When a surface Zr atom (bonded to 6 O and H, and to N of the adsorbate; 1.3 Å below the adsorbate-free surface's top heavy atom) beside the adsorbed product of the step SiMe3(NMe2) → SiMe3* + NMe2* on bare monoclinic ZrO2(-111) (coverage 0.75 per nm²) is calculated with PBEsol ΔSCF on r2SCAN+rVV10 geometries (remark: its lab check passed, but had no case like this; the product may have lower forms; less sure for a transition metal in a compound), the Zr 3d5/2 CLS relative to the substrate component is -0.16 eV.